Simulation summary

1. CsGeH in P2₁/m: HSE06 theoretical E_gap 0.94 eV
2. Be₈CoIrAl₂ in P4̄m2, ε_[100] = +0.5%, uniaxial: HSE06 (remark: doubtful: the k-points may have missed a band edge, or a crossing of bands) theoretical E_gap 0.71 eV
3. Ba3Hf2S7 in I4/mmm, +3.6% shear strain between [110] and [001]: rSCAN theoretical E_gap 0.85 eV
4. RhC₄N₂H₄Br₂ in Cmmm: r2SCAN+rVV10 (remark: doubtful) theoretical E_gap 0.00 eV
5. Ti3N4 in Pnma, on the lattice of Zr3N4: HSEsol+SOC (remark: doubtful: a control may not isolate what it is meant to, or may not be quite as described) theoretical E_gap 1.77 eV [measured: unstrained Ti3N4 (phase not stated): optical gap = 0.93 eV]
6. C4Br4S3 in P-1, -0.75% biaxial strain in the (010) plane: HSE06+D3 theoretical E_gap 2.69 eV
7. CsRbAg₂Br₆ in I4̄m2: HSE06 theoretical E_gap 0.00 eV
8. Cu₆MgGe in Cmmm, atomic ordering with Cmmm symmetry: GGA-PBEsol theoretical E_gap 0.00 eV
9. TiSnPt₃Se₁₀ in P3m1: HSE06 theoretical E_gap 0.00 eV
10. Sc₂CuGa₂ in Amm2: GGA-PBEsol theoretical E_gap 0.00 eV
11. SeF6 in Im-3m, at 6 GPa: HSE06+D3 theoretical E_gap 7.00 eV
12. Bi₃SbO₂S₄ in Cm: TASK theoretical E_gap 2.15 eV
13. La₂Cu₂PbSn in P6̄m2: r²SCAN theoretical E_gap 0.00 eV
14. Hf₂V₆SiGe₃ in C2, at the lattice parameters of Hf₂Ta₆SiGe₃: r²SCAN theoretical E_gap 0.00 eV
15. Sb₄GaAs₅ in I4̄, at the lattice parameters of In₄GaAs₅: LAK theoretical E_gap 0.00 eV
16. V₃Mn₄Ga in R3̄m: GGA-PBEsol theoretical E_gap 0.00 eV
17. Zr₄Pt₇Ge₆ in Im3̄m: GGA-PBEsol theoretical E_gap 0.00 eV
18. L12 Fe₃Ga, ε_[111] = +0.75%, uniaxial: HISS theoretical E_gap 0.00 eV
19. ScAuIn₅ in P4/mmm, ε_[001] = -2%, uniaxial: r2SCAN+D3(BJ)-ATM theoretical E_gap 0.00 eV
20. CsRbLi₂Te₂ in P4mm: vdW-DF theoretical E_gap 2.14 eV
21. P₄N₆O in Pnnm: LDA theoretical E_gap 4.43 eV
22. cinnabar HgTe: GW (G₀W₀@PBE) theoretical E_gap 0.94 eV [measured: HgTe (phase not stated): band gap = 0.0 eV (zero-gap material)]
23. InN in F-43m, at 10 GPa: GGA-PBEsol theoretical E_gap 0.00 eV [measured: InN (zincblende, F-43m) at ambient pressure: band gap = 0.61 eV (direct)]
24. SnGe3 in P-4m2: HSEsol theoretical E_gap 0.00 eV